Calculated properties

La2Co3CuGe4 (#115) was studied in r2SCAN, where its minimum Co–Ge interatomic distance equals 2.38 angstrom, its minimum Cu–Ge interatomic distance equals 2.50 angstrom and its minimum La–Ge interatomic distance equals 3.18 angstrom.